Computed values

K2Nb3Cl9 [No. 12] | r2SCAN+rVV10 | shortest Nb–Cl bond length 2.45 Å | shortest K–Cl bond length 2.99 Å